First-principles data

According to DFT (r2SCAN), an In vacancy with added 2 H near the interface of amorphous HfO2 on amorphous In3GaZn2O8 (3.2 Å into the amorphous In3GaZn2O8 from interface 1) (remark: one site in one model; one charge is only metastable; the glass itself may hold the carrier; includes a wider rearrangement of the stack; the same calculation in HSE06 missed its lab check) has a transition level above valence band of amorphous In3GaZn2O8 (+3/+2) of -0.49 eV.
According to DFT (r2SCAN), V_O near the a-Al2O3/a-In3GaZn2O8 interface (site in the amorphous Al2O3 film, 2.1 Å off interface 2, CN = 2 (Al)) (remark: one site in one model; one charge is only metastable; the same calculation in HSE06 missed its lab check) has a transition level above valence band of amorphous In3GaZn2O8 (+1/0) of 1.66 eV.